Simulation summary

[DFT-HSE06] Al5InAs5Sb (space group Pm, no. 6), neutral Sb self-interstitial (Sb_i), 24 atoms per supercell, pure elements as reference (remark: doubtful: it includes the strain energy of another functional's geometry): formation enthalpy = 3.76 eV